Computed values

- a-HfO₂ (6.7 OH/nm²), reaction [C6H6N]* + Hf(OiPr)4 → OiPr* + [C6H6N]Hf(OiPr)3 (Hf(OiPr)4 = tetraisopropoxohafnium) at a full inhibitor layer of aniline (bound by aniline + OH* → C6H6N* + H2O; 4.2 per nm²), less one molecule per cell,, 1.19 nm² supercell: rev-vdW-DF2//r2SCAN+rVV10 (remark: not checked against measurements; from a constrained structure, not a true saddle; one patch of a glass that a learned potential made) transition-state energy relative to the separated reactants -0.15 eV